Simulation summary

| compound | method | adatom–S bond length (shortest) at the lowest-barrier diffusion transition state [Å] | vertical distance above the clean surface's outermost atom at the saddle of the minimum-barrier hop [Å] | net Bader charge at the saddle point of the lowest-energy hopping path [e] | adatom local spin magnetic moment, magnitude, by Hirshfeld analysis at the saddle of the minimum-barrier hop [μB] |
|---|---|---|---|---|---|
| individual rhenium adatom on the surface of monolayer 1T-ZrS2 | r2SCAN+rVV10 | 2.30 | 0.07 | 0.34 | 0.71 |